First-principles data

1. Co2Sn4Zn in R-3m: HSE06 mean density of states in a window of roughly ±0.2 eV centred on EF 0.343 states/eV per atom
2. A15 IrV3, ε_biax = +2.4% in the (110) plane: optB86b-vdW (remark: doubtful) mean density of states in a window of roughly ±0.2 eV centred on EF 0.769 states/eV per atom
3. La3RuSn in Fmmm: r2SCAN-L mean density of states in a window of roughly ±0.2 eV centred on EF 1.076 states/eV per atom
4. Ga4Pd2Sc in R-3m, [11-20] axis strained by +2%, remaining dimensions unchanged: vdW-DF-C09 mean density of states in a window of roughly ±0.2 eV centred on EF 0.365 states/eV per atom
5. InPd in P6/mmm: PBEsol mean density of states in a window of roughly ±0.2 eV centred on EF 0.405 states/eV per atom, total energy with respect to the CsCl structure type 27.04 meV/atom
6. alpha′-Ag3In in Pm-3m: r2SCAN mean density of states in a window of roughly ±0.2 eV centred on EF 0.290 states/eV per atom, mean Fermi velocity ⟨vF⟩ 12.69 10⁵ m/s
7. Co3CuTaTi in R3m, [0001] axis strained by +2.4%, remaining dimensions unchanged: optB88-vdW mean density of states in a window of roughly ±0.2 eV centred on EF 1.363 states/eV per atom
8. Au3Pt4Sn in I4/mmm: SG4 mean density of states in a window of roughly ±0.2 eV centred on EF 0.393 states/eV per atom
9. CoPd3GeSi3 in Pm: WC mean density of states in a window of roughly ±0.2 eV centred on EF 0.278 states/eV per atom
10. Hf2S2Se4V in P-3m1, +0.8% uniaxial strain parallel to [0001]: r2SCAN+D3(BJ) mean density of states in a window of roughly ±0.2 eV centred on EF 0.235 states/eV per atom, electron spin polarization in an energy window around EF 77.72 %, maximum site-projected spin moment 1.417 μ_B, elastic strain energy 0.127 meV/atom, uniaxial stress (tension positive) 0.257 GPa
11. InRu2Y3 in P4/mmm: HSEsol mean density of states in a window of roughly ±0.2 eV centred on EF 0.404 states/eV per atom
12. AgAl2S4 in P-42m, ε_biax = +1% in the (001) plane: r2SCAN mean density of states in a window of roughly ±0.2 eV centred on EF 0.649 states/eV per atom, elastic strain energy 1.328 meV/atom, mean in-plane stress σ∥ (positive = tensile) 0.850 GPa